We ran RPBE//rev-vdW-DF2 on ScI_ad → Sc_ad + I_ad on Al3Sc (111) (Al/Sc termination) (remark: this method puts whole depositions too far uphill) and found that its reaction energy (each species adsorbed separately) is 0.92 eV.

We ran RPBE//rev-vdW-DF2 on the reaction Rh(MeCp)(chd)* + H* → Rh(chd)* + MeCpH* on Rh(111) (MeCpH: 1-methylcyclopentadiene, chd: 1,3-cyclohexadiene) (remark: this method puts whole depositions too far uphill) and found that its reaction energy (each species adsorbed separately) is -1.17 eV.

We ran r2SCAN+rVV10//rev-vdW-DF2 on the reaction Al(C2H5)2F* → Al(C2H5)F* + C2H5* on Al-terminated γ-TiAl(110) (remark: this method puts whole depositions too far uphill; the slab's lower magnetic state isn't used) and found that its reaction energy (each species adsorbed separately) is 0.08 eV.

We ran PBE0-D3(BJ) on r2SCAN+rVV10 geometries on the reaction Hf-O + H2O → Hf-OH + H-O of one molecule with one Hf-O bond in Hf2Si2O5N2 (amorphous) (at one 1.89 Å bond picked as typical, with the attacked Hf bonded to 3 O and 2 N, and the leaving O to 1 Si and 1 Hf at an angle of 157° to the bond) (remark: the same calculation in r2SCAN+rVV10 missed its lab check on reaction energies; a learned potential made the glass; the search is unsure in glasses with a metal; the attacked bond doesn't fully break) and found that its reaction energy (from the free gas and the empty glass, negative if favourable) is 0.45 eV.